DFT results

| formula | space group | case | method | remark | result |
|---|---|---|---|---|---|
| monoclinic gallium oxide | - | substitutional Li on the Ga site adjacent to a vacancy on the O sublattice (LiGa–VO), on the O site with 3 Ga neighbours at a mean 1.91 Å and the Ga site with 6 O neighbours at a mean 2.00 Å, net spin 1 μB at charge -1 and 0 μB at charge -2, in a metastable form at charge -2 | r2SCAN + one-dimensional multiphonon theory with HSE06 coupling | one charge is never the lowest (negative U); such values missed their lab check badly, and real capture can be far faster | electron capture cross-section σn at room temperature via direct multiphonon emission, defect charge q = -1 before capture 6.6e-18 cm² |
| Si (silicon) | - | substitutional Pt dopant adjacent to O in an interstitial position (Pt_Si–O_i), net spin 0 μB at charge 0 and 1 μB at charge -1 | DD-r2SCAN + one-dimensional multiphonon theory with HSE06 coupling | such values missed their lab check badly, and real capture can be far faster | electron capture cross-section σn at room temperature via direct multiphonon emission, defect charge q = 0 before capture 2.6e-16 cm² |
| 4H-SiC | P63mc | Ge on Si's site next to Mg on Si's site, on the hexagonal site of Si and the quasi-cubic site of Si, net spin 1 μB at charge -1 and 0 μB at charge -2 | r2SCAN + one-dimensional multiphonon theory with HSE06 coupling | the pair isn't bound at some charges; from an extrapolated curve; other routes probably dominate; such values missed their lab check badly, and real capture can be far faster | direct nonradiative multiphonon hole capture cross section at room temperature, initial charge state -2 4.3e-16 cm² |
| cubic boron nitride | - | substitutional C on the N site (CN), net spin 1 μB at charge 0 and 0 μB at charge -1 | HISS + one-dimensional multiphonon theory with HSE06 coupling | from an extrapolated curve; near or past the s-wave limit, so it only shows fast capture; such values missed their lab check badly, and real capture can be far faster | direct nonradiative multiphonon hole capture cross section at room temperature, initial charge state -1 3.8e-13 cm² |
| corundum (alumina) | - | substitutional W on the Al site (WAl), net spin 2 μB at charge +1 and 3 μB at charge 0 | r2SCAN + one-dimensional multiphonon theory with HSE06 coupling | a lower state was found; other routes probably dominate; such values missed their lab check badly, and real capture can be far faster | direct nonradiative multiphonon hole capture cross section at room temperature, initial charge state 0 7.8e-24 cm² |
| β-silicon nitride | - | substitutional B on the Si site adjacent to substitutional O on the N site (BSi–ON), on the N site with 3 Si neighbours at a mean 1.73 Å, net spin 0 μB at charge 0 and 1 μB at charge -1 | DD-r2SCAN + one-dimensional multiphonon theory with HSE06 coupling | one charge is never the lowest (negative U); such values missed their lab check badly, and real capture can be far faster | electron capture cross-section σn at room temperature via direct multiphonon emission, defect charge q = 0 before capture 2.1e-14 cm² |
| tetragonal strontium titanate | I4/mcm, #140 | substitutional Cd on the Ti site (CdTi), net spin 1 μB at charge +1 and 0 μB at charge 0, in a metastable form at charge 0 | DD-r2SCAN + one-dimensional multiphonon theory with HSE06 coupling | depends on the cell's size; may include a distortion of the host itself; other routes probably dominate; such values missed their lab check badly, and real capture can be far faster | electron capture cross-section σn at room temperature via direct multiphonon emission, defect charge q = +1 before capture 6.3e-20 cm² |
| wurtzite GaN | P63mc | interstitial Ta, net spin 1 μB at charge +4 and 0 μB at charge +3, in a metastable form at charge +3 | HSE06 + one-dimensional multiphonon theory | the same atoms are lower as another defect; the repulsion is overstated; such values missed their lab check badly, and real capture can be far faster | direct nonradiative multiphonon hole capture cross section at room temperature, initial charge state +3 8.4e-21 cm²; direct nonradiative multiphonon hole capture cross section at T = 150 K, initial charge state +3 1.3e-22 cm²; direct nonradiative multiphonon hole capture cross section at T = 450 K, initial charge state +3 5.4e-20 cm²; hole capture coefficient Cp at room temperature by direct multiphonon capture, initial charge state +3 8.4e-14 cm³/s; local Arrhenius activation energy of the cross-section for capturing a hole at charge +3, near 300 K 0.13 eV |